DFT results

compound & symmetry & method & remark & E$_{f}$ [eV per atom] \\
\hline
monoclinic In$_{3}$Y$_{4}$Fe$_{2}$ & P2/m, monoclinic & MS-B86bl & - & -0.4 \\
cubic KZnCl$_{3}$ & Pm-3m, cubic & HSE & - & -1.6 \\
tetragonal CaMgPF & P4/nmm, tetragonal & DFT-LDA & - & -2.1 \\
trigonal PoBiBr & P3m1, trigonal & r2SCAN+rVV10 & - & -0.6 \\
tetragonal ordered Hg$_{0.2}$Zn$_{0.8}$S & I-4, tetragonal & GGA-PBEsol & - & -0.7 \\
trigonal TaSn$_{4}$S$_{10}$ & P-3m1, trigonal & HSE & doubtful: it includes the strain energy of another functional's geometry & -0.5 \\
C16H10CdN4O2 & P-1 & r2SCAN+D3(BJ) & - & -0.1 \\
Sn9C7 & P3m1 & HSE & doubtful: it includes the strain energy of another functional's geometry & 1.1 \\